formula  symmetry  system  method  remark  result  observed
HfSi2C3  Imm2  lanthanum at the hafnium position (La_Hf), substituted fraction x = 1/9  r2SCAN+rVV10  -  substitution energy 2.75 eV  -
Ta-Nb-Rh compound Ta3Nb4Rh  -  (110) slab, ~9 Å thick, outermost Nb replaced by Zr  DFT-PBEsol  -  density of states within about 0.2 eV of the Fermi level 1.284 states/eV per atom  -
La-Ir-Ni compound LaIr3Ni2  P6/mmm  -  DFT-HSE06  -  density of states within about 0.4 eV of the Fermi level 0.570 states/eV per atom  -
AlGa3S2Se4  P1  -  PET-MAD-S 1.6 (machine-learned potential)  -  volume 24.3 Å³ per atom  -
BaSrZnAl  R3m  (11-20) surface, 6.7 Å film  DFT-r2SCAN  -  surface energy 0.59 J/m²  -
niobium silicide (Nb3Si2)  P4/mbm  tin at the niobium position (Sn_Nb) (4-fold site), substituted fraction x = 1/18  DFT-r2SCAN  -  density of states within about 0.4 eV of the Fermi level 0.495 states/eV per atom  -
strontium palladium silver silicide (SrPdAgSi2)  I-4m2  (100) surface plane, 6.5 Å slab  DFT-HSE06  -  theoretical band gap 0.00 eV  -
cesium lead chloride (CsPb2Cl5)  Immm  (100) surface plane, 8.7 Å slab  PET-OMAD-S+D3(BJ) (machine-learned potential)  -  surface energy 0.34 J/m²  -
Mg3Zr2  R-3m  (10-11) surface, 11.0 Å film  DFT-PBEsol  -  density of states within about 0.2 eV of the Fermi level 0.845 states/eV per atom  -
2H-silver aluminium oxide  -  antimony at the silver position (Sb_Ag), substituted fraction x = 1/8  DFT-HSE06  doubtful: it includes the strain energy of another functional's geometry  substitution energy 0.26 eV  -
Nb-Pt-Pd compound NbPt2Pd6  C2/m  (001) surface plane, 17.7 Å slab  SCAN+rVV10  doubtful: it includes the strain energy of another functional's geometry  surface energy 1.95 J/m²  -
Mo10Si5P  C2  neutral silicon on the molybdenum site (Si_Mo) (6-fold site), 32-atom supercell  DFT-r2SCAN  -  mean outward shift of the defect site's first shell of neighbours -0.043 Å; largest shift of a host atom 0.119 Å  -
caesium magnesium bromide  P63/mmc  -  LAK  doubtful: it includes the strain energy of another functional's geometry  energy of formation -2.02 eV per atom  -
cadmium monosulfide (11-20)  R3m  8.2 Å slab  DFT (LDA)  -  theoretical band gap 1.64 eV  bulk CdS (hexagonal (greenockite)): band gap = 2.42 eV (direct)
Cd2ZnS3  P63mc  -  Stillinger-Weber (force field)  -  volume 23.0 Å³ per atom  -
Sc2Pt2Ga  Immm  (100) surface, 8.5 Å film  r2SCAN+SOC  doubtful: it includes the strain energy of another functional's geometry  surface energy 1.61 J/m²  -
ZnAlAsSe (11-20)  R3m  6.0 Å slab  DFT-r2SCAN  -  electron affinity 4.39 eV  -
sodium strontium copper fluoride (NaSrCuF6)  P312  neutral native sodium interstitial (Na_i), supercell size: 27 atoms, reference: pure elements  PET-OMat-S (machine-learned potential)  -  defect formation energy -3.69 eV  -
CaPS3  P21/c  selenium at the sulfur position (Se_S) (site 2 of 3), substituted fraction x = 1/24  DFT-PBEsol  -  theoretical widest gap near the Fermi level 2.878 eV; theoretical gap between filled and empty levels 2.878 eV  -
Pb6Sn2Se3Te5  Amm2  neutral Te vacancy (site 4 of 4), 32-atom cell, from the pure elements  PET-MAD-S 1.6 (machine-learned potential)  -  defect formation energy 2.18 eV  -
Sc-Zr-Rh compound Sc5ZrRh4  P4/mmm  titanium at the scandium position (Ti_Sc) (site 1 of 3), substituted fraction x = 1/20  DFT-r2SCAN  -  lattice constant a 3.212 Å; lattice constant c 17.32 Å; mean distance from the doped site to its 8 nearest neighbours 2.714 Å; change in volume per atom -0.469 %  -
Mn-Pd-Cu compound MnPd14Cu  P4/mmm  zinc at the palladium position (Zn_Pd) (site 4 of 5), substituted fraction x = 1/28  DFT-PBEsol  doubtful  net spin moment of the cell 9.893 μB  -
lanthanum nickel germanide (LaNiGe2)  Cmcm  -  DFT (LDA)  doubtful: it includes the strain energy of another functional's geometry  energy of formation -0.83 eV per atom  -
K2MnI5  I4mm  -  DFT-r2SCAN  -  volume 43.6 Å³ per atom  -